Simulation summary

crystal, symmetry, system, theory, result, observed
InAg3P2O8, #12, -1.5% biaxial strain parallel to (001), MACE-MPA-0 (machine-learned potential), V/N 13.3 Å³ per atom, -
Zn4AgAs3, #166, -, PBEsol, ρ_calc 6.596 g/cm^3; average nearest-neighbor distance 2.536 angstrom; length of lattice vector a 4.100 angstrom; cell length c 30.82 angstrom; mean Ag-site bond distance (CN = 6) 2.842 angstrom, -
GaMn4Ge3, #146, +3.6% biaxial strain parallel to (10-10), BEEF-vdW, theoretical band-gap energy 0.00 eV, -
thortveitite-type V2Zn2O7, -, -, PBEsol+DMFT, largest paramagnetic-state d-shell local moment at long times 0.000 μB; largest instantaneous d-electron local moment 1.468 μB, -
ZnSe, P63/mmc, -, r2SCAN, "theoretical direct gap Eg,dir 0.849 eV", "ZnSe (zincblende, F-43m): band gap = 2.7 eV (298 K)"
PtMn2Ti, #123, ↑↑↓↓ spin order, r2SCAN, maximum spin magnetic moment on a single atom 3.389 μB, -
CuLi5O2Te, #123, -, MACE-MPA-0 (machine-learned potential), V/N 15.2 Å³ per atom, -
CrAs2, #58, parallel magnetic moments, HSE12s, maximum spin magnetic moment on a single atom 3.229 μB, -
Bi3Tl3Te5Se, #8, -, PET-OMAD-S (machine-learned potential), min. optical phonon freq. at Γ (imag. as negative) 26.24 1/cm, -
Pb4Na2Rb2SbAs3, #8, "under biaxial strain of +2% in the (001) plane, other dimensions fixed", SevenNet-l3i5 (machine-learned potential), E_strain 3.483 meV/atom; half-trace of the in-plane stress tensor (compression negative) 0.742 GPa, -
MgCd2S2Se, #44, -, PBE0@PBE, theoretical band-gap energy 3.20 eV, -
Pt6CrV, #123, +1.5% biaxial strain parallel to (001), r2SCAN, strain perpendicular to the (001) plane -1.628 %, -
Al2In4P3Sb2As, #146, "under biaxial strain of -2.25% in the (10-10) plane, other dimensions fixed", PBEsol, E_strain 12.14 meV/atom; half-trace of the in-plane stress tensor (compression negative) -3.342 GPa, -
Cu5Co3, #25, -, r2SCAN, ρ_calc 9.136 g/cm^3; average nearest-neighbor distance 2.464 angstrom; length of lattice vector a 2.494 angstrom; lattice constant b 4.105 angstrom; cell length c 8.781 angstrom; mean Cu-site bond distance (CN = 12) 2.523 angstrom, -
LiCu3Au4, #139, -, r2SCAN, density of states within about 0.2 eV of the Fermi energy 0.275 states/eV per atom, -
MgCaRb2As2, #115, -, HSE06, theoretical band-gap energy 1.77 eV, -